Computed values

formula & symmetry & theory & computed Eg [eV] \\
\hline
orthorhombic MnPtNi4 & Cmmm, No. 65 & DFT-HSE06 & 0.00 \\
tetragonal SnSiGe2 & P-4m2, No. 115 & DFT-HSE06 & 0.62 \\